At the DD-RSH-CAM level, N on Sn's site in Sr2Sn [Pnma] shows a trap level Et − Ev (+/0) of 0.34 eV and a trap depth Ec − Et (+/0) of 0.21 eV.